Simulation summary

amorphous HfO2 with 6.7 OH per nm², then modified (OH replaced by Cl: 0.8 per nm²), recoil ejection of Cl from the surface, kick along the outward normal to the Cl atom, which has 1 Cl-Hf bond to the surface and is outermost, 1.19 nm² cell at 0 K / r²SCAN (remark: a learned potential made the glass) / Cl–Hf bond length to the surface before the recoil: 2.50 Å / net atomic charge from Bader analysis of the Cl atom about to be kicked: -0.72 e / pre-recoil average Bader net charge of the hafnium atoms bonded to it: 2.61 e